With r2SCAN+rVV10, we obtain for Ge(110) with a full top-site H termination (one H per top Ge atom) after adsorbing 2.2 HCl per nm² (1.36 nm² cell) (remark: a rebuilt layer, which a real surface needn't reach; from a provisional projection) an ICOHP_avg before modification (unbroken backbonds to Ge neighbors, lifted surface Ge coordinated to 1 added H) of -5.32 eV and a modified-surface mean ICOHP for the intact backbonds to Ge at a lifted surface Ge atom that binds 1 of the introduced H atoms of -5.40 eV.